Hf₂O, (001) surface slab, about 8 Å thick, with zirconium in place of the outermost hafnium / HSE06 / mean density of states in a window of roughly ±0.2 eV centred on EF 0.523 states/eV per atom
BeSiP₂ (space group Pmn2₁, no. 31) / SevenNet-0 (machine-learned potential) / B0 78 GPa
Nb₄WGe₃ (space group I4/mcm, no. 140) / PBEsol / atomic volume 16.0 Å3/atom
tetradymite-type Sb₂SeTe₂, Ag on the Sb site (Ag_{Sb}), substitution level 1/14 / r2SCAN+D3(BJ) / unit-cell parameter a 4.166 Å / c-axis length 30.24 Å / mean dopant-site bond length (CN = 6) 2.932 Å / ΔV_atom/V_atom -2.517 %